With PBE, we obtain for Th3P4-type Hf$_{3}$N$_{4}$ (+2% biaxial strain in the (111) plane, other dimensions held) a calculated band gap of 1.0 eV. Experiment gives unstrained Hf3N4 (cubic (c-Hf3N4), I-43d) a band gap of 1.8 eV.
With r²SCAN+rVV10, we obtain for ZrGeSiO6 in P2 a calculated band gap of 5.0 eV.
With B3LYP, we obtain for GeSiO$_{4}$ in Cmmm (on the lattice of TiSiO4) a calculated band gap of 4.7 eV.
With PBEsol, we obtain for Hf3Si3N8 in C2 a calculated band gap of 1.7 eV.